Computed values

GaEt3 adsorbed on bare Si(100), with buckled dimers (p(2×2)), coverage 0.85 per nm², reacted: split into GaC4H10 (on Si) and C2H5 (on Si), 1 Ga-C bond opened by RPBE-D3//r2SCAN+rVV10 (remark: the same calculation in r2SCAN+rVV10 missed its lab check; other products may be lower) => reactive adsorption energy from the gas (negative if exothermic) -2.77 eV
clean p(2×2)-reconstructed Ge(100) surface with asymmetric (buckled) dimers after uptake of 1.6 Br atoms/nm², removal of one surface atom as GeBr2(g), surface area of 1.28 nm² per cell by rev-vdW-DF2//r2SCAN+rVV10 (remark: not checked against measurements; an upper bound) => removal energy (at the easiest site found, with any ligands taken from the surface) 3.03 eV
amorphous InGaZnO4 (cooled at 270 K/ps), O atom (bonded to 2 Ga and 1 Zn; 2.93 Å from the defect) at an O vacancy (charge +2; the missing O was bonded to 1 In, 1 Ga and 2 Zn; nearest metals Ga at 2.2 Å, In at 2.4 Å, Zn at 2.7 Å, Zn at 2.9 Å and Ga at 3.3 Å) by DFT-r2SCAN (remark: not checked against measurements; a learned potential made the glass; without the cell's charged background, about 0.2 eV higher per unit of positive charge; with the core hole its sign may differ) => initial-state O 1s binding-energy shift (relative to its element's mean in the defect-free film) 0.19 eV, initial-state O 1s binding-energy shift (relative to the same atom without the defect) 0.35 eV
gas-phase dissociative ionization e⁻ + Ir(acac)(C4H6) → Ir(acac)⁺ + 1,3-C4H6 + 2 e⁻, acac: acetylacetonato, ligand: butadiene by B2GP-PLYP-D3(BJ)//ωB97X-D3(BJ) (remark: not checked against measurements; includes a large, rough spin-orbit shift) => thermochemical threshold energy at 0 K 11.36 eV